Computed values

At the r²SCAN + spin-orbit coupling level, p-type transport in KSrAsO4·8H2O (I4_1md) (remark: The holes are so heavy that they may hop rather than move in bands, which the calculation assumes) shows a maximum power factor per unit relaxation time (PF/τ) at room temperature of 2.8 ×10¹⁰ W/(m K² s), a maximum power factor per unit relaxation time (PF/τ) at 600 K of 2.4 ×10¹⁰ W/(m K² s) and a maximum power factor per unit relaxation time (PF/τ) at 900 K of 1.8 ×10¹⁰ W/(m K² s).